Task: estimate the DFT-r2SCAN result for the N_O defect in amorphous InGaZnO$_{4}$ (host O site (original neighbors: Ga 1.82 Å, Zn 2.01 Å, In 2.11 Å), Fermi level: CBM, references: 1/2 N$_{2}$, 1/2 O$_{2}$) (remark: a learned potential made the glass; not checked against measurements, and a related check on crystals missed; a single hole may be bound too weakly; one site in one model).
Answer: formation energy (charge 0) 4.57 eV

Q: What does LAK + defect scattering theory give for a substitutional vanadium impurity at the Ni site in nickel monosilicide [Pnma] (remark: not checked against measurements)?
A: The residual resistivity in the dilute limit (averaged over directions) is 30.8 μΩ cm per at.%.

Q: What does r²SCAN ΔSCF on r²SCAN+rVV10 geometries give for an N atom (in C4H13HfN2O; bonded to 2 C and Hf, and to Hf of the surface; one of 2 alike) of the adsorbed product of the step O-Hf(NMe2)3* + H2O → O-Hf(NMe2)2(OH)* + HNMe2 (earlier: Hf(NMe2)4 binds at O-H and loses NMe2 as HNMe2) on monoclinic HfO$_{2}$(-111) hydroxylated to 2.3 bridged and 2.3 terminal OH groups/nm² (adsorbed at an areal density of 0.76/nm²) (remark: its lab check passed, but had no case like this; the product may have lower forms)?
A: The core-level N 1s binding energy (from the vacuum level of the adsorbate-free surface, calibrated to one measured line) is 403.16 eV.

Task: estimate the DFT-PBEsol result for layer-ordered wurtzite GaN with Sc on 16.7% of cation sites, all in every second (0001) cation layer (zero stress, Ga$_{40}$Sc$_{8}$N$_{48}$ supercell, lowest-energy unconstrained polarization switching path found for 48 formula units) (remark: not checked against measurements).
Answer: switching barrier 95.7 meV per formula unit

Task: estimate the detailed balance with unit sticking on optB88-vdW//rev-vdW-DF2 result for SiF$_{3}$I(ads) on TiSi$_{2}$(021) (C49 structure, Si termination, a < c < b) (remark: the same calculation in rev-vdW-DF2 missed its lab check on binding energies).
Answer: log10 of the desorption rate constant in s⁻¹ (200 °C) 12.6, log10 of the desorption rate constant in s⁻¹ (300 °C) 13.1 and log10 of the desorption rate constant in s⁻¹ (400 °C) 13.4

Q: What does HSE06-D3(BJ)//r²SCAN+rVV10 give for the reaction benzaldehyde → benzaldehyde* (bound by its C and its O) on OH-terminated amorphous Al$_{2}$O$_{3}$ (7.2 OH nm⁻²) (supercell area of 1.11 nm²) (remark: r2SCAN+rVV10 missed its lab check on barriers; one patch of a glass that a learned potential made; the slab has a lower form)?
A: The activation barrier (from the adsorbed state) is 0.93 eV and the transition-state energy (relative to the separated reactants) is -0.28 eV.

Q: What does HSE06-D3(BJ)//r²SCAN+rVV10 give for the reaction Mo(PhEt)2 → Mo(PhEt)* + PhEt (Mo(PhEt)2 = bis(ethylbenzene)molybdenum) at a full inhibitor layer of acetic acid (bound by AcOH + NH2* → C2H3O2* + NH3; 4.3 per nm²), less one molecule per cell, on amorphous Si$_{3}$N$_{4}$ surface with 4.3 NH$_{2}$ nm⁻² and 4.3 NH nm⁻² (supercell area of 1.16 nm²) (remark: not checked against measurements; from a constrained structure, not a true saddle; its edge-sharing tetrahedra may be unusually reactive; one patch of a glass that a learned potential made; the slab has a lower form; the true top may be higher)?
A: The transition-state energy (relative to the separated reactants) is 0.99 eV, the activation barrier (from the adsorbed state) is 2.10 eV and the shift of the transition-state energy by the inhibitor (inhibited less uninhibited surface, each at its best site) is 0.30 eV.

Q: What does LAK on r²SCAN geometries give for an O atom (bonded to 1 Ga and 2 Zn; 3.68 Å from the defect) at interstitial H (charge -1; as H on metal; nearest metals Ga at 1.7 Å, In at 1.8 Å, Zn at 2.7 Å, In at 3.2 Å and In at 3.3 Å) in amorphous phase of In-Ga-Zn-O with 3:1:1 cation stoichiometry (remark: such values missed their lab check; a learned potential made the glass; usually not the lowest form at this charge; the sign means little, as η is near 1)?
A: The quadrupole coupling C_Q of ¹⁷O is 4.46 MHz.